First-principles data

| compound | symmetry | case | functional | remark | result |
|---|---|---|---|---|---|
| KCdAs (100) | P4/nmm | film thickness 4.5 Å | r2SCAN meta-GGA | - | ionization energy 2.61 eV |
| MgRuNiGa (110) | F4̄3m | film thickness 8.4 Å | r2SCAN meta-GGA | - | work function 4.21 eV |
| Sr₂NiPt₅Ga₈ | Imma | dopants far apart | HSE06 hybrid DFT | doubtful: it includes the strain energy of another functional's geometry | interaction energy of the pair (negative for attraction) -0.032 eV |
| ScPdNiGa (110) | F4̄3m | film thickness 4.3 Å | r2SCAN-L | - | density of states within about 0.2 eV of the Fermi level 0.630 states/eV per atom |
| V₂SiN₂S₂ | P6̄m2 | neutral point defect Si_S, pure-element reservoirs, 28-atom supercell | PET-OMat-S (machine-learned potential) | - | formation energy 2.36 eV |
| ScTeSe₄ | C2/m | freestanding sheet, 2L | rVV10 | - | cleavage energy 0.43 J/m² |
| Zr₂Ti₃Ge₄ (100) | P2₁/c | film thickness 13.0 Å | DFT-LDA | doubtful: it includes the strain energy of another functional's geometry | surface energy 2.01 J/m² |
| Sr₄HgPb₂ | R3̄m | - | r2SCAN+rVV10 | doubtful: it includes the strain energy of another functional's geometry | formation energy -0.69 eV per atom |